DFT results

Q: What does DFT-r2SCAN give for TiCr2AlC2 in P63/mmc (+2.25% shear strain between [11-20] and [0001])?
A: The net magnetic moment μ is 0.47 Bohr magnetons per atom.

Q: What does HISS give for ZrVS4 in P-3m1, No. 164?
A: The net magnetic moment μ is 0.17 Bohr magnetons per atom.